Computed values

Q: What does HSE06 give for LuHfTaO$_6$ in Pmn2$_1$?
A: The ΔH$_f$ is -3.36 eV atom⁻¹.

Q: What does r2SCAN+U give for CuMnF$_4$ in C2/m?
A: The ΔH$_f$ is -2.41 eV atom⁻¹.

Q: What does r2SCAN+U+rVV10 give for BaCrCl4 in I4/mcm?
A: The ΔH$_f$ is -2.11 eV atom⁻¹.

Task: estimate the GGA-PBE result for Tm$_5$Ag$_{12}$In$_3$ in R-3m (NSP calculation).
Answer: ΔH$_f$ -0.31 eV atom⁻¹

Task: estimate the r2SCAN+rVV10 result for BeCN2 in Cm.
Answer: ΔH$_f$ -0.55 eV atom⁻¹

Q: What does HSE06+D3 give for LiAgTe$_2$F$_{10}$ in P-1?
A: The ΔH$_f$ is -2.13 eV atom⁻¹.

Q: What does HSE06 give for Lu$_2$Hf$_2$O$_7$ (lutetium hafnate) in Cmmm?
A: The ΔH$_f$ is -3.48 eV atom⁻¹.

Task: estimate the r2SCAN+U result for Na2CrTiO4 in C2/m.
Answer: ΔH$_f$ -2.49 eV atom⁻¹

Task: estimate the r2SCAN+rVV10 result for rhombohedral silver bismuth selenide in R-3m.
Answer: ΔH$_f$ -0.33 eV atom⁻¹
Experimentally, AgBiSe2 (P-3m1) has a formation enthalpy of -94.1 kJ/mol (298 K, EMF).

Q: What does r2SCAN+rVV10 give for LiFeS2 in I-42d?
A: The ΔH$_f$ is -0.93 eV atom⁻¹.

Q: What does r2SCAN+rVV10 give for Cs2NaVCl6 in Fm-3m?
A: The ΔH$_f$ is -2.13 eV atom⁻¹.

Task: estimate the r²SCAN result for BaCd$_2$O$_3$ in Pmmn.
Answer: ΔH$_f$ -1.77 eV atom⁻¹

Q: What does GGA-PBE give for GaTeCl in Pnnm?
A: The ΔH$_f$ is -0.74 eV atom⁻¹.

Task: estimate the r²SCAN result for Lu$_6$AgC$_2$Bi in R-3m.
Answer: ΔH$_f$ -0.57 eV atom⁻¹

Task: estimate the GGA-PBE result for MgCr$_2$O$_4$ (magnesium chromite) in Fd-3m.
Answer: ΔH$_f$ -2.22 eV atom⁻¹
Experimentally, MgCr2O4 (Fd-3m) has a formation enthalpy of -1783.6 kJ/mol (picrochromite, 298.15 K).

Q: What does r²SCAN give for CoAl(BO$_3$)$_2$ in R-3?
A: The ΔH$_f$ is -2.42 eV atom⁻¹.

Task: estimate the GGA-PBE result for vacancy-ordered double perovskite cesium hexachlorotitanate.
Answer: ΔH$_f$ -1.90 eV atom⁻¹
Experimentally, it has a formation enthalpy of -1797 kJ/mol, or -2.069 eV/atom.

Q: What does r2SCAN+rVV10 give for CsTl$_4$F$_5$ in C2/m?
A: The ΔH$_f$ is -2.08 eV atom⁻¹.

Q: What does r2SCAN+U give for Li$_4$FeCl$_6$F in F-43m?
A: The ΔH$_f$ is -1.87 eV atom⁻¹.

Q: What does r2SCAN+rVV10 give for Cs$_2$PaF$_7$ in Cmme?
A: The ΔH$_f$ is -3.75 eV atom⁻¹.

Task: estimate the r²SCAN result for SrHf(BO$_3$)$_2$ in P2$_1$/m.
Answer: ΔH$_f$ -3.15 eV atom⁻¹

Task: estimate the r²SCAN result for SrMgVN$_3$ in P2$_1$/c.
Answer: ΔH$_f$ -1.23 eV atom⁻¹

Task: estimate the HSE06 result for LaLuO$_3$ (lanthanum lutetium oxide) in R3c.
Answer: ΔH$_f$ -3.58 eV atom⁻¹

Task: estimate the r²SCAN result for Eu2RhPt in Amm2.
Answer: ΔH$_f$ -0.69 eV atom⁻¹

Q: What does r²SCAN give for TlMnCl$_4$ in P-1?
A: The ΔH$_f$ is -1.31 eV atom⁻¹.

Q: What does r²SCAN give for Na$_3$CuF$_5$ in C2/c?
A: The ΔH$_f$ is -2.52 eV atom⁻¹.

Task: estimate the HSE06 result for CdInAlTe$_4$ in I-4.
Answer: ΔH$_f$ -0.56 eV atom⁻¹

Q: What does r²SCAN give for ordered Cs$_{0.2}$K$_{0.8}$F in I4/mmm?
A: The ΔH$_f$ is -2.88 eV atom⁻¹.

Task: estimate the r²SCAN result for AgBaTeF in P4/nmm.
Answer: ΔH$_f$ -2.20 eV atom⁻¹

Q: What does r2SCAN+rVV10 give for MnPtF6 in R-3?
A: The ΔH$_f$ is -2.12 eV atom⁻¹.

Task: estimate the GGA-PBE result for LaVN$_2$ in P4/nmm.
Answer: ΔH$_f$ -1.12 eV atom⁻¹

Task: estimate the r2SCAN+rVV10 result for chalcopyrite TlAgTe$_2$ (NSP calculation).
Answer: ΔH$_f$ -0.12 eV atom⁻¹
Experimentally, TlAgTe2 (phase not stated) has a formation enthalpy of -0.185 eV/atom (298 K, EMF).